Computed values

[HISS] nitrogen substituting for oxygen in amorphous InGaZnO4 with a low density of 4.75 g/cm³, site: O, original bonds: O–Ga 1.86 Å, O–Ga 1.89 Å, O–In 2.23 Å (remark: a learned potential made the glass; not checked against measurements, and a related check on crystals missed; a single hole may be bound too weakly; one site in one model): E_CBM - E(-/0) = 1.49 eV, E(-/0) - E_VBM = 2.11 eV